Calculated properties

Formula, System, Theory, Remark, Activation barrier from the adsorbed reactant [eV]
reaction Rh(acac)(cod)* → Rh(acac)* + cod* on Rh(211) precovered with 1.1 acac per nm², "1.78 nm² cell, acac: acetylacetonate, cod: 1,5-cyclooctadiene", RPBE//rev-vdW-DF2, "the barrier may be far too high, as the path may not begin at the reactant's lowest pose; close to its periodic image, so may depend on the cell's size; DFT didn't follow the whole path; the reactant is unbound in this method, so this means little", 0.96